Simulation summary

1. (1 0 0)-oriented Ti2CoIn surface in #12, 12.3 Å film: r²SCAN density of states within about 0.2 eV of the Fermi level 0.817 states/eV per atom
2. MoVC2, (10-10) film, about 10 Å thick, with Ge for the outermost C: GGA-PBEsol density of states within about 0.2 eV of the Fermi level 0.817 states/eV per atom
3. (10-10)-oriented Hf2V3Fe surface in #194, 8.9 Å film: GGA-PBEsol density of states within about 0.2 eV of the Fermi level 1.291 states/eV per atom
4. Ag2Cu3, (101) thin film, about 8 Å thick, with In for the outermost Ag: HSE (remark: doubtful) density of states within about 0.2 eV of the Fermi level 0.235 states/eV per atom
5. CoPt3 in Pm-3m, (111) surface, 6.6 Å film: optB86b-vdW density of states within about 0.2 eV of the Fermi level 1.602 states/eV per atom, spin polarisation near the Fermi level -50.91 %, largest spin moment on one atom 2.043 μB
6. (1 0 0)-oriented HfAgGe2 surface in #129, 5.8 Å film: r²SCAN+SOC density of states within about 0.2 eV of the Fermi level 0.547 states/eV per atom
7. (1 0 0)-oriented BaPdGe3 surface in #107, 4.5 Å film: r²SCAN density of states within about 0.2 eV of the Fermi level 0.597 states/eV per atom
8. BaAu3Ge, (100) film, about 12 Å thick (on the ordered crystal's own axes), with Cu for the outermost Au: HSE density of states within about 0.2 eV of the Fermi level 0.350 states/eV per atom
9. TiSiNbGe3 in C2, (100) surface, 4.3 Å film: rev-vdW-DF2 density of states within about 0.2 eV of the Fermi level 0.405 states/eV per atom
10. (11-20)-oriented Pd2AsTe surface in #187, 6.0 Å film: MGGAC density of states within about 0.2 eV of the Fermi level 0.450 states/eV per atom
11. V2TiMoO8 in Cmm2, (100) surface, 9.7 Å film: GGA-PBEsol density of states within about 0.2 eV of the Fermi level 0.400 states/eV per atom, spin polarisation near the Fermi level -9.06 %, largest spin moment on one atom 1.179 μB
12. (1 0 0)-oriented Ni3In surface in #139, 7.5 Å film: r²SCAN density of states within about 0.2 eV of the Fermi level 1.297 states/eV per atom